Q: What does r²SCAN give for La4Zn5P (Pmmn, #59) (remark: the magnetic order is undecided)?
A: The total magnetic moment per atom is 0.2 μB/atom.